Computed values

C (Fd3̄m, cubic), relaxed (111)[112̄] shear, constant hydrostatic P = 4 GPa, stress and strain measured from the pressurized state by r2SCAN → length of the most stretched C–C bond at 0% shear strain 1.536 Å, length of the most stretched C–C bond at 1.4% shear strain 1.542 Å, length of the most stretched C–C bond at 3.5% shear strain 1.550 Å, length of the most stretched C–C bond at 7% shear strain 1.564 Å, length of the most stretched C–C bond at 10.5% shear strain 1.578 Å, length of the most stretched C–C bond at 14% shear strain 1.592 Å